Computed values

crystal, symmetry, system, method, result
thallium calcium bromide, Pnma, -, r2SCAN+rVV10, E_f -1.78 eV atom⁻¹
MgRu₂O₆ (magnesium ruthenium oxide), P4₂/mnm, -, DFT (r2SCAN), incompressibility 203 GPa
monoclinic aluminum orthoniobate, C2/m, -, hybrid DFT (HSE06), volume 11.7 A^3/atom
MnFeSn4, I422, -, DFT (r2SCAN), elongation of the equilibrium morphology 1; flatness of the Wulff construction 1.091; proportion of the equilibrium particle surface occupied by the dominant facet type 42 %; mean surface energy of the equilibrium morphology 0.73 J/m²; formation energy at a particle size of 5 nm 0.189 eV atom⁻¹; equilibrium morphology sphericity 0.93
Gd₂ZrO₅ (gadolinium zirconium oxide), Cmcm, interstitial Co atom (Coᵢ), DFT (r2SCAN), E_bind (single Co interstitial) -2.76 eV; relaxation volume of one Co interstitial 3.7 Å³; Co-induced change in net cell magnetic moment (one atom added) 1 μ_B
Cd₂GeS₄, I4̄, -, DFT (r2SCAN), net magnetization 0.00 μ_B/atom
Lu2Mo3O12, C2/c, -, DFT (r2SCAN), volume 12.9 A^3/atom
Y₃BiS₆ (yttrium bismuth sulfide), P2₁/m, (301̄) surface, r2SCAN+rVV10, γ_surf 0.68 J/m²
Ca₆TiO₈ (calcium titanium oxide), Fm3̄m, -, r2SCANh, E_f -3.29 eV atom⁻¹
RbDyHgTe3, Cmcm, -, DFT (r2SCAN), incompressibility 20 GPa
AgMg₂GaTe₄ (silver magnesium gallium telluride), I4̄2m, -, hybrid DFT (HSE06), net magnetization 0.00 μ_B/atom
La9Rh20Si20, P4/m, no spin, DFT (r2SCAN), E_f -1.07 eV atom⁻¹